Computed values

## monoclinic LiSr$_{3}$OsO$_{6}$ in #15
HSE06 hybrid DFT results
calculated least direct gap: 2.85 eV

## spinel Ti$_{2}$SiN$_{4}$
r2SCAN meta-GGA results
density: 4.30 g/cm³
cohesive energy: 6.14 eV/atom
states at Fermi level: 0.053 per eV per atom

## orthorhombic Nb$_{3}$Ni$_{2}$Si$_{3}$ in #63, (0 0 1) slab, spin-paired calculation
r2SCAN meta-GGA results
surface energy: 2.46 J/m²

## triclinic Hf$_{3}$In$_{2}$Ga in #2
r2SCAN meta-GGA results
formation energy: -0.36 eV per atom

## tetragonal ZnFeInO$_{4}$ in #91
r²SCAN+U results
formation energy: -1.73 eV per atom

## PbInTe in R-3m
optB86b-vdW results
density: 6.53 g/cm³
energy above competing phases: 247 meV/atom
states at Fermi level: 0.20 per eV per atom

## monoclinic TlBiO$_{4}$ in #14
r2SCAN meta-GGA results
volume: 14.2 Å³ per atom

## orthorhombic TmCrGe in #62
r2SCAN meta-GGA results
volume: 19.4 Å³ per atom

## Cu6B12O25 in C2, (20-1) surface
r2SCAN meta-GGA results
surface energy: 0.95 J/m²

## monoclinic Nb$_{3}$N in #11
r2SCAN meta-GGA results
density: 8.08 g/cm³
cohesive energy: 6.68 eV/atom
states at Fermi level: 0.554 per eV per atom

## orthorhombic Ba$_{3}$Ti$_{3}$H$_{2}$O$_{6}$ in #63
r2SCAN meta-GGA results
largest atomic moment: 0.64 μB
magnetisation: 0.00 T
size of the spin polarisation at Fermi level: 0.00 %
lead of parallel spins over the best other order: -16 meV per magnetic atom

## monoclinic Ba$_{5}$C$_{2}$F$_{2}$ in #12
r2SCAN meta-GGA results
remark: the magnetic order is undecided
magnetic moment: 0.07 μB per atom

## monoclinic SrCa$_{2}$In$_{2}$N$_{4}$ in #11
r2SCAN meta-GGA results
volume: 17.1 Å³ per atom

## triclinic Zn$_{3}$Sn$_{3}$P$_{4}$ in #2
r²SCAN+rVV10 results
volume: 23.6 Å³ per atom

## perovskite YTiO3 in Pnma, double counting: following, bands: pbesol, kelvin: 600
PBEsol+DMFT at 600 K, paramagnetic results
gap of the paramagnet by DMFT: 0.7 eV
paramagnet's largest lasting local moment along one axis by DMFT: 0.91 μB
largest instantaneous local moment along one axis by DMFT: 1.32 μB
expt.: YTiO3 (Pnma): band gap = 1.0 eV (Mott gap, approximate)

## triclinic Au$_{5}$SbS$_{4}$ in #1
r²SCAN+rVV10 results
formation energy: -0.05 eV per atom